{"formula": "ordered CuGa0.5Al0.5SeS(11-1) surface", "sg": "C2", "case": "Cu-terminated, with Se beneath and, on the other side, S-terminated, with Al beneath", "xc": "r²SCAN", "average surface energy of the two slab faces [J/m²]": 0.52, "average of the principal surface stresses (mean of both faces, tension positive) [N/m]": 0.0}
{"formula": "Cr23C6(111) surface", "sg": "Fm-3m", "case": "terminated by 3 Cr, with 3 Cr and 3 C beneath", "xc": "r²SCAN", "average surface energy of the two slab faces [J/m²]": 2.21, "average of the principal surface stresses (mean of both faces, tension positive) [N/m]": -0.3}
{"formula": "MgAlON(110) surface", "sg": "Pca2_1", "case": "AlN-terminated, with AlN beneath and, on the other side, MgO-terminated, with AlN beneath", "xc": "r²SCAN", "average surface energy of the two slab faces [J/m²]": 1.99, "E − E_VBM of occupied surface states [eV]": 0.26, "empty surface state depth below EC [eV]": 0.57, "average of the principal surface stresses (mean of both faces, tension positive) [N/m]": -0.3}
{"formula": "Ag3PdF7", "sg": "Cm", "case": "(110) surface, ending in Ag over F and, on the other side, ending in F over Ag, F and F", "xc": "r²SCAN", "average surface energy of the two slab faces [J/m²]": 0.36, "E − E_VBM of occupied surface states [eV]": 0.25, "average of the principal surface stresses (mean of both faces, tension positive) [N/m]": -0.1}
{"formula": "CuSn2Sb3(110) surface", "sg": "Cc", "case": "terminated by half a layer of Sb, with Cu beneath and, on the other side, terminated by half a layer of Sb, with Sn beneath", "xc": "r2SCAN+rVV10", "average surface energy of the two slab faces [J/m²]": 0.69, "average of the principal surface stresses (mean of both faces, tension positive) [N/m]": 1.4}
{"formula": "Rh3Te4", "sg": "C2/m", "case": "(100) surface, ending in Rh over Te and, on the other side, ending in Te over Te and Rh", "xc": "r²SCAN", "average surface energy of the two slab faces [J/m²]": 0.64, "average of the principal surface stresses (mean of both faces, tension positive) [N/m]": 0.7}
{"formula": "Ni2MnAl(111) surface", "sg": "Fm-3m", "case": "terminated by half a layer of Ni, with Al beneath and, on the other side, terminated by half a layer of Ni, with Mn beneath", "xc": "r²SCAN", "average surface energy of the two slab faces [J/m²]": 2.23, "average of the principal surface stresses (mean of both faces, tension positive) [N/m]": 2.2}
{"formula": "Tm2Pt(100) surface", "sg": "Pnma", "case": "Tm-terminated, with Pt beneath and, on the other side, Tm-terminated, with Tm beneath", "xc": "r²SCAN", "average surface energy of the two slab faces [J/m²]": 1.32, "average of the principal surface stresses (mean of both faces, tension positive) [N/m]": 2.0}
{"formula": "Ba2BiIr3O12(100) surface", "sg": "C2/m", "case": "terminated by BaO3 (out of BaO5), with BiIr beneath and, on the other side, terminated by 2 O (out of BaO5), with O beneath", "xc": "r²SCAN", "average surface energy of the two slab faces [J/m²]": 0.58, "average of the principal surface stresses (mean of both faces, tension positive) [N/m]": -0.7}
{"formula": "Hf2InC MAX phase", "sg": "P63/mmc", "case": "(10-11) surface, ending in Hf over C and, on the other side, ending in In over Hf and C", "xc": "r²SCAN", "average surface energy of the two slab faces [J/m²]": 2.08, "average of the principal surface stresses (mean of both faces, tension positive) [N/m]": 1.8}
{"formula": "CaIrIn4(100) surface", "sg": "Pmma", "case": "In-terminated, with In and CaIrIn beneath and, on the other side, In-terminated, with CaIrIn beneath", "xc": "r²SCAN", "average surface energy of the two slab faces [J/m²]": 1.04, "average of the principal surface stresses (mean of both faces, tension positive) [N/m]": 0.4}
{"formula": "LaMgPtGe2(101) surface", "sg": "I-4m2", "case": "Mg-terminated, with Ge beneath and, on the other side, La-terminated, with Pt beneath", "xc": "r²SCAN", "average surface energy of the two slab faces [J/m²]": 1.18, "average of the principal surface stresses (mean of both faces, tension positive) [N/m]": 1.0}